InGaZnO4 in the amorphous phase, O atom (neighbours Ga at 1.91 Å (which has 5 O), In at 2.10 Å (5 O), In at 2.17 Å (6 O); 2.4 Å from the defect) at an O vacancy holding one H (charge +1; as H on metal; the missing O was bonded to 1 In and 3 Ga; nearest metals Ga at 2.0 Å, Ga at 2.3 Å, Ga at 2.4 Å, In at 2.5 Å and Ga at 3.7 Å) by DFT-r2SCAN (remark: such values missed their lab check; a learned potential made the glass) → oxygen-17 quadrupolar coupling C_Q 6.30 MHz, asymmetry η_Q of the quadrupole coupling tensor 0.18